Computed values

Task: estimate the rev-vdW-DF2 result for single Mn atom on freestanding 1H-TaS₂ monolayer with one S vacancy in the top S layer (adatom site after deposition from below).
Answer: q_Bader(Mn) 0.73 e, atomic moment of manganese by Hirshfeld analysis 3.18 Bohr magnetons, net spin magnetization 3.85 Bohr magnetons, shortest Mn–S interatomic distance 2.21 Å and shortest Mn–Ta interatomic distance 2.79 Å

Q: What does r2SCAN + a Boltzmann size-effect model give for C54 titanium disilicide ((001) surface on top, [110] current flow, single-crystal, purely diffuse surfaces, axes labelled a shortest, c longest) (remark: not checked against measurements; its bulk resistivity comes from a calculation that missed its lab check)?
A: The square-wire resistivity at 295 K and 5 nm linewidth is 30.9 μΩ cm, the square-wire resistivity at 295 K and 10 nm linewidth is 20.8 μΩ cm and the square-wire resistivity at 295 K and 20 nm linewidth is 15.7 μΩ cm.

Task: estimate the LAK on r2SCAN geometries result for an O atom (bonded to 1 Ga and 3 Zn; 3.23 Å from the defect) at an O vacancy holding one H (charge +1; as H on metal; the missing O was bonded to 1 In, 1 Ga and 1 Zn; nearest metals Ga at 1.8 Å, Zn at 1.9 Å, In at 2.2 Å, In at 3.5 Å and Ga at 3.5 Å) in amorphous multicomponent oxide with In, Ga and Zn cations in a mole ratio of 2:1:2 (remark: such values missed their lab check; a learned potential made the glass).
Answer: ¹⁷O C_Q 1.03 MHz

Task: estimate the GGA-PBEsol result for F on O's site in rutile SnO2 [P42/mnm] (charge +1).
Answer: smallest eigenvalue of the on-site force-constant matrix of F 2.6 eV/Å², on-site IFC of F (intermediate axis) 6.0 eV/Å² and on-site force constant of F along the stiffest direction 11.0 eV/Å²

Q: What does RPBE//rev-vdW-DF2 give for the reaction MoHCp(CO)3(g) + 1/12 (CH3)3CNH2(g) → Mo(s) + 5/3 CH2CHCCH(g) + 1/12 CH3CN(g) + 3/2 CO2(g) (remark: this method missed its lab check, putting depositions too far uphill)?
A: The reaction energy without zero-point or thermal corrections is 2.72 eV, the reaction free energy at 200 °C with each gas at 1 bar is 0.98 eV, the reaction free energy at 300 °C with each gas at 1 bar is 0.63 eV and the reaction free energy at 400 °C with each gas at 1 bar is 0.28 eV.

Q: What does TASK give for an O vacancy with added H near the interface of nitrided SiO2 on the polar faces of 4H-SiC (0.9 Å into the amorphous SiO2 from interface 1, the Si face, (0001), of 4H-SiC against nitrided SiO2) (remark: one site in one model; shallow levels aren't counted)?
A: The favored charge state with the Fermi energy at the 4H-SiC VBM is 1 e and the q at EF = E_CBM (4H-SiC) is -1 e.

Task: estimate the r2SCAN+rVV10 result for the etch step (*C)3Si(OH) + HF(g) + HF(g) → (*C)2SiF(OH) + *CH + HF(g) (HF breaking the Si-C back bond, with a second HF as the proton's relay) on (0001) face of 4H-SiC with every outermost silicon atom terminated by a single OH (A_cell = 0.98 nm²) (remark: this method missed its lab check on barriers; on the hexagonally stacked one of this polytype's two terraces).
Answer: forward barrier from the adsorbed state 3.33 eV, saddle-point energy relative to the separated-reactant asymptote 2.21 eV and activation energy of the reverse reaction starting from the adsorbed products 1.28 eV

Task: estimate the DD-r2SCAN + one-dimensional multiphonon theory with HSE06 coupling result for Si on N's site in wurtzite GaN [P63mc] (net spin 1 μB at charge +4 and 0 μB at charge +3, in a metastable form at charge +4) (remark: it has rearranged away from the named sites; one charge is never the lowest (negative U); the same atoms are lower as another defect; an unsure charge correction; the repulsion is overstated; such values missed their lab check badly, and real capture can be far faster).
Answer: hole capture cross-section σp at 300 K via direct multiphonon emission, defect charge q = +3 before capture 4.7e-21 cm²

Task: estimate the r2SCAN+rVV10 result for an out-of-plane pair of neighboring O_Se substitutions in unsupported monolayer 2H-WSe₂.
Answer: stable charge state at midgap Fermi level 0.00 e

Q: What does RPBE on r2SCAN geometries give for Co migration by the vacancy mechanism in NiAl [Pm-3m] (on Ni's site, paired with a vacancy of Ni)?
A: The magnetic moment of Co in the lowest-energy state is 0.0 Bohr magnetons.

Q: What does PBEsol ΔSCF on r2SCAN+rVV10 geometries give for a surface Al atom (bonded to 6 O; 1.3 Å below the surface's top heavy atom; one of 7 alike) of bare alpha-Al₂O₃ (0001) (remark: its calibration, in a metal, may not carry over)?
A: The Al 2p3/2 binding energy (referenced to the vacuum level, calibrated to one measured line) is 78.45 eV.

Q: What does r²SCAN give for a Zn atom (neighbours O at 2.04, 2.04, 2.06, 2.25 and 2.30 Å; nearest metal In at 3.01 Å; 2.76 Å from the defect) at interstitial H (charge +1; as a hydroxyl; nearest metals Zn at 2.4 Å, In at 2.7 Å, In at 2.7 Å, Zn at 2.8 Å and In at 2.9 Å) in amorphous indium zinc oxide with an atomic In:Zn ratio of 2:1 (remark: not checked against measurements; a learned potential made the glass; includes a lasting rearrangement of the glass; without the cell's charged background, about 0.2 eV higher per unit of positive charge; with the core hole its sign may differ)?
A: The initial-state zinc 1s core-electron binding energy minus its mean value in the film without defects is 0.10 eV and the Zn 1s binding energy shift without final-state effects, relative to the same atom in the absence of the defect is -0.24 eV.

Task: estimate the ωB97M-V//r2SCAN+rVV10 result for the reaction MgCl2(NH3)2* + 2 H* (on O) → Mg vacancy holding 2 H + MgCl2(NH3)2(g) at a top Mg atom (originally bonded to 5 O) on bare (100) facet of MgO (1.41 nm² slab cell) (remark: not checked against measurements; a state may be metastable).
Answer: energy to desorb the etch product 2.47 eV

Q: What does RPBE ΔSCF on r2SCAN+rVV10 geometries give for an O atom (in OH; bonded to H, and to Si of the surface) of reacted CF3COOH (split into OH (on Si) and C2F3O (on Ni and Si)) on bare NiSi(010), in the setting Pnma, whose b is the shortest axis (coverage 0.89 per nm²) (remark: not checked against measurements; the thin slab distorts; the surface is metastable, as it has a lower form; other products may be lower)?
A: The oxygen 1s binding energy plus the work function of the adsorbate-free surface, relative to the 1s binding energy of oxygen bonded to hydrogen and carbon in CF₃COOH vapor is -5.37 eV.

Q: What does DLPNO-CCSD(T)/CBS//B3LYP-D4 plus ωB97M-V/SMD solvation give for the aqueous cleavage of the Ge-H bond of GeH2(GeH3)-H (a cluster model of germanium) by OH⁻ (3 further explicit waters, etchant at 1 mol/L, direct path with no adduct) (remark: this method missed its lab check)?
A: The ΔGRC relative to isolated reactants (T = 25 °C) is 30.4 kJ mol⁻¹, the G_rel of the intermediate after bond scission and attachment of a new group to the center (25 °C, reference: separated reactants) is 123.2 kJ mol⁻¹, the Gibbs free energy change from the isolated reactants to the second transition state (hydrogen transfer) at 25 °C is 128.9 kJ mol⁻¹ and the relative Gibbs energy of the post-reaction complex (25 °C, separated reactants as zero) is 15.7 kJ mol⁻¹.

Q: What does HSE06 on r2SCAN geometries give for an O atom (bonded to 3 Ga at 1.84 to 1.96 Å) in amorphous InGaZnO4 of low density (4.75 g/cm³) (defect-free, quenched sample 6) (remark: such values missed their lab check; a learned potential made the glass)?
A: The ¹⁷O C_Q is 5.41 MHz.